| crystal | system | functional | remark | mean bond length ⟨r⟩ of the stretching bonds [angstrom] | Cartesian interatomic force constant along the bond [eV/Å²] |
|---|---|---|---|---|---|
| H-passivated Si(100)-2×1 surface made up of H–Si–Si–H dimers | band of the symmetric C-H stretch of CH3 bonded to N (one mode per cell) at the reacting site after the step Si-H* + Hf(NEtMe)4 → Si-NEtMe* + HfH(NEtMe)3, supercell cross-section 1.2 nm² | r2SCAN+rVV10 | the product may have lower forms | 1.100 | 27.7 |